First-principles data

r2SCAN predicts that LiIrSi (Fdd2) has an average volume per atom of 12.0 Å3/atom.